DFT-r2SCAN gives a neutral missing S atom (VS) in Y5SiS4 in I4/m a change in net spin moment caused by a single vacancy of 0.00 Bohr magnetons.
DFT-HSE06 gives K3MoO5 in P4/nmm a magnetization M of 0.00 Bohr magnetons per atom.
DFT-r2SCAN gives Mg2SbN3 in C2/m a magnetization M of 0.00 Bohr magnetons per atom.
r2SCANh gives Na6WN4 in P63mc a V/N of 14.6 Å³/atom.
r2SCAN+rVV10 predicts that Rb3Ca2F7 in I4/mmm has a mass per unit volume of 3.53 g cm⁻³ and a crystal binding energy relative to isolated atoms of 4.71 eV atom⁻¹.
DFT-r2SCAN gives Ba3Cu2In2O5Se2 in I4/mmm a V/N of 17.9 Å³/atom.
r2SCAN+rVV10 predicts that KZr6C4Te4 in P2/m has a rigidity modulus of 34 GPa and a modulus of elasticity in tension of 88 GPa.
DFT-r2SCAN gives WNiSi in Pnma a V/N of 12.5 Å³/atom.
DFT-PBEsol predicts that AlTiNbO6 in I4 has a rigidity modulus of 41 GPa and a modulus of elasticity in tension of 109 GPa.
DFT-r2SCAN gives Sc5Ta3B4C6 in P3m1 a ΔEf of -0.79 eV atom⁻¹.
DFT-r2SCAN predicts that Hf3GeSi5 in Cmcm has a mass per unit volume of 8.40 g cm⁻³, a decomposition energy (negative if stable) of 26 meV atom⁻¹, a crystal binding energy relative to isolated atoms of 5.69 eV atom⁻¹ and a density of states at the Fermi level of 0.21 per eV per atom.
the study of a defect in DD-RSH-CAM (with r2SCAN+rVV10's lattice and size correction) gives interstitial H in ZnP6ON10 in C2/m an interstitial H donor level below the CBM (DD-RSH-CAM) of 2.27 eV, a defect acceptor level above the VBM (DD-RSH-CAM) of 4.08 eV, a distance of the deepest charge transition level from the closer band edge, calculated with DD-RSH-CAM of 2.27 eV and a formation energy of interstitial H⁺ with the Fermi level at the valence band maximum (DD-RSH-CAM, H2 gas reference) of -2.54 eV.
DFT-HSE06 predicts that TiSi4O10 in I-4 has a V/N of 17.1 Å³/atom.
DFT-r2SCAN predicts that Zr6Ta2C7 in Fm-3m has a ΔEf of -0.88 eV atom⁻¹.
r2SCAN+U predicts that Mg4CoV3P16O48 in P1 has a mass per unit volume of 3.02 g cm⁻³ and a decomposition energy (negative if stable) of 8 meV atom⁻¹.
DFT-r2SCAN predicts that Pt4Cu3Hg2 in Cmmm has a V/N of 15.4 Å³/atom.